Calculated properties

Crystal  Symmetry  Case  Theory  Result  expt.
CsLiHgTe2  I-4m2  Sb dopant on a Hg site, 1 in 5  r2SCAN  lattice parameter a 4.812 Å; cell parameter along the c axis 15.37 Å; average distance from the dopant site to its 4 nearest neighbors 3.011 Å; relative change in mean atomic volume 3.632 %  -
Mo3Se4  R-3  Te substituting for Se (3-fold site), 3.12% Te  r2SCAN+D3(BJ)-ATM  computed gap between the highest occupied and lowest unoccupied levels 0.000 eV  -
CsCaBr3  Cmcm  -  r2SCAN  lattice parameter a 4.341 Å; length of lattice vector b 14.91 Å; cell parameter along the c axis 11.19 Å  -
VOF  P4_12_12  neutral Li in an interstitial position, 24-atom cell  PBEsol+U  total magnetic moment per cell 17 μB; highest spin moment of any atom 2.124 μB  -
ScAlCl6  R3  -  GW (G0W0@PBE)  computed VBM–CBM gap 6.7 eV  -
Y2Ge5  Pmmn  -  vdW-DF-cx  mean density of states in a window of roughly ±0.4 eV centred on EF 0.390 states/eV per atom  -
orthorhombic La2CoO4  Cmce  -  vdW-DF2  mean density of states in a window of roughly ±0.4 eV centred on EF 0.351 states/eV per atom; spin polarisation of the electronic states near the Fermi level -59.25 %; highest spin moment of any atom 1.590 μB  ordered moment 2.9 μB (for Co)
CsAlSe2(001)  C2/c  11.1 Å film  LDA  computed direct band gap 2.382 eV  -